Computed values

When Gd2MoNO4 (space group C2/m) is calculated with DFT (PBE), the largest atomic magnetic moment is 6.80 μB, the magnetization is 0.00 T and the lowest energy among non-FM spin configurations, referenced to FM is -4 meV per magnetic atom. When MnNbS3 (space group R32) is calculated with r2SCAN+rVV10, the largest atomic magnetic moment is 4.03 μB, the magnetization is 0.00 T and the lowest energy among non-FM spin configurations, referenced to FM is -129 meV per magnetic atom. We ran r2SCAN meta-GGA on MgNa2S4Sn (space group P2/m) and found that its volume is 20.3 A^3/atom. When Na5O8SV (space group Pc) is calculated with DD-r2SCANH, the DD-r²SCANH Eg(min. direct) − Eg(fundamental) is 0.02 eV. We ran r2SCAN+U+rVV10 on Br4CaMn (space group Fdd2) and found that its calculated minimum direct band gap is 4.04 eV. We ran r2SCAN meta-GGA on Ca3Mg3Sb4 (space group R3m) and found that its volume is 29.5 A^3/atom. When LiNiO2 (space group P-1) is calculated with r2SCAN meta-GGA, the calculated density is 4.98 g cm⁻³, the signed distance to the hull of all other phases (positive above) is 43 meV/atom and the cohesive energy of the solid is 4.49 eV/atom. Experimentally, LiNiO2 (rhombohedral CsCl2I type, R-3m) has a density of 4.81 g/cm³. We ran DFT (PBE) on U3Co3Sb4 (space group I-43d) and found that its volume is 20.1 A^3/atom.